Calculated properties

Calculations on Al3 Cu1 Mg2 [P6_3/mmc, hexagonal] with r2SCAN, from the optical spectrum yield a plasma energy of the free electrons of 5.83 eV. Calculations on CsPd5BiS2 [P4/mmm] (wavelength: 633, thickness: 10) with r2SCAN+rVV10, from the optical spectrum yield a plasma energy of the free electrons of 3.68 eV. With r2SCAN+rVV10, from the optical spectrum, we obtain for NaSrSn [P63/mmc] a plasma energy of the free electrons of 3.17 eV. With r2SCAN+rVV10, from the optical spectrum, we obtain for Ba1 P2 Pt2 [P4/mmm, tetragonal] a plasma energy of the free electrons of 4.37 eV.